DFT results

crystal & symmetry & case & functional & remark & result & experiment \\
\hline
orthorhombic Ni$_{2}$SmSiC & Cmcm & - & PBE & - & formation energy -0.4 eV atom⁻¹ & - \\
cubic GaSb (gallium antimonide) & F$\bar{4}$3m & at the lattice parameters of InSb & PBE & doubtful & speed of sound (longitudinal, polycrystalline) 2.998 km s⁻¹; polycrystalline transverse sound velocity 2.077 km s⁻¹; Θ$_{D}$ (elastic) 202.5 K & unstrained GaSb (cubic, F-43m): Debye temperature 269 K (300 K) \\
rock salt PbSe & - & - & GW (G₀W₀@PBE) & - & theoretical E$_{g}$ 0.7 eV & band gap 0.28 eV (cubic) \\
Zn3S2Se & P3m1 & +3% biaxial strain in the (0001) plane & r²SCAN & - & lattice parameter a 3.990 Å; lattice parameter c 18.66 Å; mass density 4.378 g/cm^3; avg. NN distance r$_{NN}$ 2.371 Å; minimum first-shell distance around Se 2.447 Å; largest Se–ligand distance in the first coordination shell 2.456 Å & - \\